Calculated properties

We ran HSE06 on a complex of lithium replacing beryllium and an oxygen-site vacancy in wurtzite beryllium oxide (most favourable atomic arrangement for each defect charge) (remark: not checked against measurements) and found that its transition level ε(0/1-) measured from the VBM is 4.95 eV, its pressure coefficient of the (0/-1) transition level relative to the valence band maximum is -12 meV/GPa and its shift per unit pressure of the (0/-1) trap depth measured from the conduction band edge, E_C − E_T is 62 meV/GPa.
We ran r²SCAN on a Zn atom (bonded to 5 O; 3.50 Å from the defect) at interstitial H (charge -1; as H on metal; nearest metals Ga at 1.7 Å, Zn at 1.8 Å, Ga at 2.2 Å, Zn at 3.0 Å and Ga at 3.1 Å) in amorphous gallium zinc oxide with an atomic Ga:Zn ratio of 2:1 (remark: not checked against measurements; a learned potential made the glass; usually not the lowest form at this charge; without the cell's charged background, about 0.2 eV higher per unit of positive charge; with the core hole its sign may differ) and found that its initial-state Zn 1s binding energy relative to the average for zinc in the defect-free film is 0.20 eV and its initial-state Zn 1s core-level binding energy shift relative to the same atom in the defect-free structure is 0.08 eV.
We ran LAK on r2SCAN geometries on Cd-substituted GaP (F-43m, 3.12% Cd occupancy on the Ga site, 7.7×10²⁰ cm⁻³) (non-SOC calculation, ordered array of neutral impurities, host at its undoped r2SCAN lattice constants) (remark: not checked against measurements) and found that its ΔE_VBM (doped minus undoped, host cores aligned) is 0.136 eV, its Bloch character retained by the valence band edge is 90 %, its Cd character of the VBM is 3.9 %, its shift of the conduction band minimum on doping, referenced to the host atomic cores is 0.062 eV, its spectral weight P_Km(k) of the conduction band edge state is 97 % and its Cd character at the bottom of the conduction band is 0.9 %.
We ran rev-vdW-DF2 on the reaction Cu(acac)2* → Cu(acac)* + acac* on Al-terminated θ-CuAl2(001) precovered with 1.6 acac per nm² (1.83 nm² cell, acac: acetylacetonate) (remark: this method missed its lab check on clean surfaces' barriers; the surface itself rearranges; the layer rearranges into a higher form than its reference, and a lower one may exist; an adsorbed state may be short-lived; it may split as it lands; the saddle has no imaginary mode on a rigid slab; the saddle is mainly another motion than the bond's breaking) and found that its barrier height from the adsorbed reactant to the transition state is 0.22 eV.
We ran ωB97M-V/SMD//B3LYP-D4 on the first intermediate of Si-N bond cleavage by H₂F₃⁻ in the silicon nitride cluster model Si(NHSiH₃)F₂-NHSiH₃ in aqueous solution (3 further explicit waters, etchant at 1 mol/L, associative path; at this point: adduct) and found that its Wiberg bond order (WBO) of the silicon–nitrogen bond to the leaving group is 0.72, its q_IAO(central Si) is 1.90 e and its IAO partial charge of the leaving nitrogen atom is -1.18 e.
We ran PBEsol on r2SCAN geometries on an additional gallium atom in the amorphous TiN matrix (inserted into the largest voids, then relaxed, average over sites) (remark: the same calculation in r2SCAN missed its lab check; a learned potential made the glass; a lower path may be missing; other atoms move most in some hops; an estimate, as the glass settled further at some sites; the glass settled further at some sites; single hops understate the barrier to diffusion) and found that its saddle-point solution energy of the lowest-barrier hop vs. bulk Ga is 2.83 eV.
We ran r2SCAN+rVV10 on the band of the bend of CH bonded to two C and Hf (mixed with the C-C stretch of CH bonded to two C and Hf; the 4th highest in wavenumber of 6 such; 4 modes per cell) at the reacting site after the step O-H* + HfCp2Cl2 → O-Hf(C5H5)2Cl* + HCl on SiO₂(101) (α-cristobalite, 4.9 single silanols/nm²) (A_cell = 1.6 nm²) (remark: not checked against measurements; the product may have lower forms) and found that its infrared intensity per cell for polarization perpendicular to the surface is 13 km/mol.
When an additional magnesium atom in the amorphous Si₄O₅N₂ matrix (lowest-energy site per supercell, averaged over supercells) is calculated with r2SCAN+rVV10 on r2SCAN geometries (remark: not checked against measurements; a learned potential made the glass), the transition level ε(2+/0) measured from the VBM is 1.80 eV.
When the recoil ejection of MoO from the surface of monolayer of MoS2, then modified (S replaced by 2 O: 2.9 per nm²) (outward normal recoil of the entire MoO group, E = 9.188 eV (1 Mo-S + 3 Mo-O bonds to the substrate, Mo depth 1.53 Å from the topmost atom), 1.40 nm² lateral cell, 0 K, 1 trajectory, ejected fragment = kicked atoms + ligands carried along − any that split off) is calculated with r2SCAN molecular dynamics, the out-of-plane kinetic energy of the departing fragment at 148.9 fs is 1.36 eV, the out-of-plane kinetic energy of the departing fragment at 184.9 fs is 0.69 eV, the out-of-plane kinetic energy of the departing fragment at 232.89 fs is 0.89 eV and the out-of-plane kinetic energy of the departing fragment at 274.89 fs is 0.50 eV.
When the reaction Si-H* + AlMe3 → Si-AlMe2* + CH4 (ligand exchange on a hydrogen-ended surface) on H-terminated Si(110) (one H per surface Si atom) (lateral cell size 1.25 nm²) is calculated with transition-state theory on HSE06-D3(BJ)//r2SCAN+rVV10 with a ωB97M-V cluster correction (remark: not checked against measurements), the base-10 logarithm of the forward reaction rate (s⁻¹ per vacant site) for the gaseous reactant at 1 Torr and 100 °C is -13.1, the base-10 logarithm of the forward reaction rate (s⁻¹ per vacant site) for the gaseous reactant at 1 Torr and 200 °C is -10.3, the base-10 logarithm of the forward reaction rate (s⁻¹ per vacant site) for the gaseous reactant at 1 Torr and 300 °C is -8.5, the base-10 logarithm of the forward reaction rate (s⁻¹ per vacant site) for the gaseous reactant at 1 Torr and 400 °C is -7.1, the decadic logarithm of the unimolecular rate constant (s⁻¹) for reaction of the adsorbed complex at 100 °C is -6.4 and the decadic logarithm of the unimolecular rate constant (s⁻¹) for reaction of the adsorbed complex at 200 °C is -2.3.
We ran PBEsol on HSE06 geometries on a Si vacancy (charge +2; 3.8 Å into the 4H-SiC from the interface; nearest its centre are C at 0.5 Å, C at 1.6 Å and C at 1.6 Å) in a stack of SiO₂ layer on the 4H-SiC(11-20) surface (remark: atoms' shifts narrowly missed their lab check; one small model of the interface; atoms move off their sites) and found that its defect-induced initial-state C 1s core-level shift for one atom 0.5 Å from the defect center is 4.31 eV, its defect-induced chemical shift of the carbon 1s binding energy (initial state, one atom, lower-valued of 2 environments at 1.6 Å from the defect centre) is 1.84 eV, its initial-state ΔBE(C 1s) due to the defect (single atom, higher ΔBE of 2 site types 1.6 Å from defect center) is 1.96 eV, its defect-induced initial-state C 1s core-level shift for one atom 1.7 Å from the defect center is 1.77 eV, its defect-induced initial-state Si 2p core-level shift for one atom 2.9 Å from the defect center is 0.83 eV and its initial-state ΔBE(Si 2p) due to the defect (avg. of 4 atoms, lower ΔBE of 2 site types 3.0 Å from defect center) is 0.87 eV.
When a Se vacancy with added F near the interface of h-BN on monolayer WSe2 (located in the single layer of WSe₂, 1.6 Å off interface #1) is calculated with r2SCAN+rVV10 (remark: one site in one model; one charge is only metastable; includes a wider rearrangement of the stack; the same calculation in HSE06 missed its lab check), the ε(-1/-2) − E_VBM (monolayer WSe₂) is 1.77 eV.